Simulation summary

We ran r²SCAN on AlNbO4 [C2/c] and found that its avg. distance from Al to its 8 NNs is 2.184 Å.